First-principles data

According to r²SCAN+D3(BJ), an As dopant on a Se site (site 1 of 3) in MoSSe [P3m1] (dopant: As, 8.33%) has a lattice constant a of 3.241 Å, a lattice constant c of 18.74 Å, a mean distance from the doped site to its 3 nearest neighbours of 2.516 Å and a change in volume per atom of -0.816 %. According to rVV10, an isolated sheet of HfPt2Se3Te3 [Cm] (2-layer) has a cleavage energy of 0.47 J/m². According to r²SCAN+D3(BJ), GaAlAsSb(010) [Cm] (13.3 Å slab) has a work function of 4.54 eV. At the PBEsol level, a Cu dopant on a Rh site in A15 Cr3Rh (1 out of 8) shows a substitution energy of 0.54 eV. At the r2SCAN level, HfZr2NbN4(110) [P4/mmm] (11.2 Å slab) shows a mean distance to the nearest neighbour of 2.191 Å, a distance between the film's outermost nuclei of 9.448 Å and a shortest distance between two atoms of 2.095 Å. At the PET-OMAD-S (machine-learned potential) level, Sc3Sn [Pm-3m] shows a volume of 21.8 Å³ per atom. At the PET-MAD-S 1.6 (machine-learned potential) level, Sr6LiMgPd6 [C2/m] shows a transverse speed of sound in a polycrystal of 1.892 km/s and an elastic Debye temperature of 213.6 K. According to r2SCAN, ε-Ti2N(001) (7.5 Å slab) has a mean distance to the nearest neighbour of 2.002 Å, a distance between the film's outermost nuclei of 5.994 Å and a shortest distance between two atoms of 1.910 Å. At the r2SCAN level, SrCaZn2Si2(11-20) [P-3m1] (10.5 Å slab) shows a mean distance to the nearest neighbour of 2.642 Å, a distance between the film's outermost nuclei of 8.618 Å and a shortest distance between two atoms of 2.358 Å. At the r2SCAN level, AgZn2BO4(100) [I-42m] (4.7 Å slab) shows a theoretical band gap of 1.49 eV. At the HSE06 level, GdNbO4 [I41/amd] shows a largest spin moment on one atom of 6.845 μB. According to HSE06, a neutral vacancy on the Au sublattice in MgScAu2 [P63/mmc] (32-site supercell) has a density of states within about 0.4 eV of the Fermi level of 0.456 states/eV per atom. At the PBEsol level, Li4BaBi2 [R-3m] (remark: without LO-TO splitting) shows a top optical phonon of 353 cm⁻¹. At the LDA level, Zr5Ga3(101) [I4/mcm] (11.9 Å slab) shows a work function of 3.94 eV. According to BEEF-vdW, a neutral vacancy on the Te sublattice (3-fold site) in Hf3PTe3 [P21/m] (28-site supercell) has a density of states within about 0.4 eV of the Fermi level of 0.447 states/eV per atom. At the WC level, a Cu dopant on a Cr site in Hf2Mo3Cr [R-3m] (1 out of 4) shows a density of states within about 0.4 eV of the Fermi level of 0.775 states/eV per atom. According to r2SCAN, CsBi2F7(100) [Cmmm] (3.6 Å slab) has an electron affinity of 2.64 eV. At the HSE06 level, Ta2Ru5As [Pbam] shows a theoretical band gap of 0.00 eV. According to r²SCAN+D3(BJ)+SOC, a neutral Au vacancy in Mg3Y3Au2Cu [P31m] (27-atom cell, from the pure elements) (remark: doubtful: it includes the strain energy of another functional's geometry) has a defect formation energy of 2.86 eV. According to PBEsol, Mg2Pb6Te5SSe2 [P1] (remark: doubtful) has a mean electron mass of 0.21 electron masses. According to HSE06, NbW3Mo6(010) [P21/m] (8.9 Å slab) has a work function of 4.68 eV. According to HSE06, MgAlNO [Pca21] has a lattice constant a of 5.523 Å, a lattice constant b of 6.352 Å and a lattice constant c of 5.057 Å. According to HSE06, SnZrO3 [R-3] has a theoretical widest gap near the Fermi level of 2.941 eV and a theoretical gap between filled and empty levels of 2.941 eV. According to N12, an In dopant on a Bi site (next to 1 Bi, 6 Ca and 1 Zn) in Ca2Zn2Bi3 [P-1] (1 out of 12) has a density of states within about 0.4 eV of the Fermi level of 0.224 states/eV per atom. At the HSE06 level, BaSrSnTe3 [C2] shows a mean distance from Ba to its 6 nearest neighbours of 3.427 Å and a mean distance from Sr to its 6 nearest neighbours of 3.398 Å. At the r2SCAN level, a Li dopant on an Au site in La6AuGa [C2/m] (1 out of 4) shows a substitution energy of 1.63 eV. According to HSEsol, HgS [Pmn21] has an onset of strong absorption (10 per μm) of 2.331 eV, a reflectance at 589 nm of 29.30 %, a refractive index at 589 nm of 3.345, an extinction coefficient at 589 nm of 0.217, a refractive index at 193 nm of 1.735 and an extinction coefficient at 193 nm of 1.618. Experiment gives HgS (cinnabar, P3121) a refractive index of 2.854 (at 589 nm). According to HSE12s, Y2Ge2Bi [P4/mbm] has a density of states within about 0.4 eV of the Fermi level of 0.455 states/eV per atom. At the r²SCAN50+SOC level, neutral Al on the In site (site 1 of 2) in In3Al2Sb5 [Cm] (30-site supercell) shows a theoretical widest gap near the Fermi level of 2.844 eV and a theoretical gap between filled and empty levels of 2.844 eV. At the PBEsol+DMFT level, TiHfCN [P4mm] shows a largest lasting moment of a d shell in the paramagnet of 0.114 μB and a largest instantaneous moment of a d shell of 1.500 μB. According to PBEsol, neutral interstitial Cs in Cs5HF4 [I4/m] (30-site supercell) has a largest shift of a host atom of 1.012 Å. At the TASK level, an isolated sheet of LaH2Cl [R-3m] (thickness 1 layer) shows a theoretical smallest direct gap of 3.843 eV.